{"compound": "BSiSbN4", "space_group": "R3", "method": "AFQMC", "cohesive energy per atom [eV atom⁻¹]": 5.069}